DFT results

Co2Ge (Pnma) / DFT (r2SCAN) / spectral bandwidth of optical hyperbolicity: 0.00 eV / metric chroma (C*): 5 / L*: 79 / colour coordinate a*: 1 / b* color value (+ yellow, − blue): 5 / minimum principal-axis plasma energy ħω_p,min: 2.92 eV
Sr2Zn2Al (Immm) / DFT (r2SCAN) / spectral bandwidth of optical hyperbolicity: 0.00 eV / metric chroma (C*): 9 / L*: 84 / colour coordinate a*: -3 / b* color value (+ yellow, − blue): 8 / minimum principal-axis plasma energy ħω_p,min: 2.67 eV